crystal & symmetry & case & theory & result \\
\hline
(1 0 0) PdZr2Ge2 surface & P4/mbm & film thickness 13.2 Å & r²SCAN+D3(BJ)-ATM & surface energy γ 2.07 J m-2 \\
Cu3Pt2Co2 & C2/m & - & PET-OMat-S (machine-learned potential) & G_Hill 63.19 GPa; modulus of elasticity (Hill average) 168.9 GPa; isotropic Poisson ratio (VRH) 0.337; polycrystalline longitudinal elastic wave velocity v_l 4.467 km/s; polycrystalline transverse sound velocity 2.215 km/s; θ_D from elastic constants 315.8 K \\